CoNi (Pbcm), partner: MgO(001) by r2SCAN meta-GGA => Wad on MgO(001) (r2SCAN) 1.69 J/m2, wetting ratio on MgO(001) (r2SCAN) 0.31, r2SCAN interfacial energy with MgO(001) 2.10 J/m2
LaRuSiF (P4/nmm), partner: MgO(001) by r2SCAN meta-GGA => Wad on MgO(001) (r2SCAN) 0.82 J/m2, wetting ratio on MgO(001) (r2SCAN) 0.47
YHf₂Zr₆Al₃ (No. 99), partner: MgO(001) by r2SCAN meta-GGA => Wad on MgO(001) (r2SCAN) 1.71 J/m2
Sc₂Ti₂V₃W₅B₈C₄ (No. 38), partner: MgO(001) by r2SCAN meta-GGA => Wad on MgO(001) (r2SCAN) 0.88 J/m2
V₅B₆ (No. 65), partner: MgO(001) by r2SCAN meta-GGA => Wad on MgO(001) (r2SCAN) 2.49 J/m2, wetting ratio on MgO(001) (r2SCAN) 0.32
Sc₅Co₂Bi (No. 123), partner: MgO(001) by r2SCAN meta-GGA => Wad on MgO(001) (r2SCAN) 1.44 J/m2
V3CoB4 (Pmm2), partner: MgO(001), face: (0 0 1) by r2SCAN meta-GGA => Wad on MgO(001) (r2SCAN) 2.40 J/m2, wetting ratio on MgO(001) (r2SCAN) 0.44
dihafnium silicide (No. 140), partner: MgO(001) by r2SCAN meta-GGA => Wad on MgO(001) (r2SCAN) 1.31 J/m2, wetting ratio on MgO(001) (r2SCAN) 0.27